DFT results

r²SCAN run on ZrFe₄Al₈ (I4/mmm, No. 139), neutral vacant Al site (14-fold site), 26 atoms/cell finished: density of states within about 0.4 eV of the Fermi level = 0.495 states/eV per atom, spin polarisation near the Fermi level = -34.23 %, net spin moment of the cell = 13.6 μB, largest spin moment on one atom = 2.119 μB
PBEsol run on Y5Rh2Pt (Fmmm), neutral Pt-on-Rh antisite, 32-atom cell finished: density of states within about 0.4 eV of the Fermi level = 0.855 states/eV per atom
SG4 run on BaPt₂Ga₂ (I4/mmm, No. 139), K replacing Ba, 1 of 5 replaced finished: density of states within about 0.4 eV of the Fermi level = 0.517 states/eV per atom
r²SCAN run on LaNiO2 (P4/mmm), Sc substituting for Ni, 1 in 8 finished: density of states within about 0.4 eV of the Fermi level = 0.139 states/eV per atom, spin polarisation near the Fermi level = 13.25 %, net spin moment of the cell = 7.519 μB, largest spin moment on one atom = 1.113 μB